{"formula": "Ca3RhC3N3", "sg": "P63/m", "xc": "r2SCAN", "remark": "without LO-TO splitting", "ω_max(Γ) [cm-1]": 1811}
{"formula": "V4Al2O9", "sg": "C2/c", "xc": "r2SCAN+U", "remark": "has imaginary modes; without LO-TO splitting", "ω_max(Γ) [cm-1]": 722}
{"formula": "Ta3W", "sg": "P4/mmm", "xc": "r2SCAN", "remark": "without LO-TO splitting", "ω_max(Γ) [cm-1]": 187}
{"formula": "ScMnZnS4", "sg": "Imma", "xc": "r2SCAN", "remark": "without LO-TO splitting", "ω_max(Γ) [cm-1]": 377}
{"formula": "BiZnF5", "sg": "C2/c", "xc": "r2SCAN", "remark": "has imaginary modes; without LO-TO splitting", "ω_max(Γ) [cm-1]": 519}
{"formula": "Ta2CuF12", "sg": "P-1", "xc": "r2SCAN+rVV10", "remark": "without LO-TO splitting", "ω_max(Γ) [cm-1]": 738}
{"formula": "LaBi2O4F", "sg": "P4/mmm", "xc": "r2SCAN", "remark": "has imaginary modes; without LO-TO splitting", "ω_max(Γ) [cm-1]": 532}
{"formula": "FeMnGe", "sg": "P-3m1", "xc": "r2SCAN", "remark": "without LO-TO splitting", "ω_max(Γ) [cm-1]": 277}
{"formula": "scandium tellurate", "sg": "P321", "xc": "r2SCAN", "remark": "without LO-TO splitting", "ω_max(Γ) [cm-1]": 780}
{"formula": "AgC3O2N4H3", "sg": "P-1", "xc": "r2SCAN+rVV10", "remark": "without LO-TO splitting", "ω_max(Γ) [cm-1]": 3216}
{"formula": "Fe2BaSe4", "sg": "I4/m", "xc": "r2SCAN", "remark": "has imaginary modes; without LO-TO splitting", "ω_max(Γ) [cm-1]": 310}
{"formula": "La3Se4O12F", "sg": "P63mc", "xc": "r2SCAN", "remark": "has imaginary modes; without LO-TO splitting", "ω_max(Γ) [cm-1]": 857}